## Al2Ba5S8 (Cmce, #64)
r2SCAN+rVV10 results
mean net atomic charge of Ba from Bader analysis: 1.49 e
mean net atomic charge of Al from Bader analysis: 2.33 e
mean net atomic charge of S from Bader analysis: -1.51 e